Within PET-OMat-S+D3(BJ) (machine-learned potential), Rb2LiCrBr6 (P-3m1, trigonal) is found to have a bulk modulus B of 15 GPa.
Within HSE06, Hf4PtPd (P4/mmm, tetragonal) is found to have a bulk modulus B of 147 GPa.
Within SevenNet-l3i5 (machine-learned potential), Sc2In2GaN5 (C2/m) is found to have a bulk modulus B of 185 GPa.
BaSrCoVO6 (F-43m, cubic) was studied in PET-OMat-S (machine-learned potential), where its bulk modulus B equals 98 GPa.